Computed values

| formula | symmetry | system | functional | remark | top optical phonon [cm-1] |
|---|---|---|---|---|---|
| HfSn3S6Se2 | R-3m, No. 166 | - | PBEsol | without LO-TO splitting | 323 |
| TaMo5 | Cmmm, No. 65 | at 5 GPa | PBEsol | without LO-TO splitting | 277 |
| IrCu8 | I4/mmm, No. 139 | uniaxial strain ε = +1.5% along [110] | r²SCAN | without LO-TO splitting | 239 |
| Ga3PN2 | Cmc2_1, No. 36 | constrained to the Ga3AsN2 lattice | PET-MAD-S 1.6 (machine-learned potential) | without LO-TO splitting | 580 |
| In3SbTe2 | Immm, No. 71 | at 0.5 GPa | PET-OMat-S (machine-learned potential) | without LO-TO splitting | 111 |
| VMoSi2C4 | P3m1 | - | PET-OMat-S (machine-learned potential) | without LO-TO splitting | 796 |
| FePtNi | I4mm, No. 107 | ε_biax = +2.4% in the (110) plane | r²SCAN | without LO-TO splitting | 267 |
| Li2MgSiSe3S | P1, No. 1 | constrained to the Li2MgGeSe3S lattice | PBEsol | without LO-TO splitting | 472 |
| Mg2Al3InO8 | Cm, No. 8 | - | MACE-MPA-0 (machine-learned potential) | without LO-TO splitting | 740 |
| Sr2Fe2OSe2F2 | I4/mmm, No. 139 | - | MACE-MPA-0 (machine-learned potential) | without LO-TO splitting | 403 |
| Hg3Zn2Te5 | I-4m2 | -1.2% uniaxial strain along [001] | Stillinger-Weber (force field) | without LO-TO splitting | 259 |
| VWPd2 | Cmmm, No. 65 | - | SevenNet-0 (machine-learned potential) | without LO-TO splitting | 215 |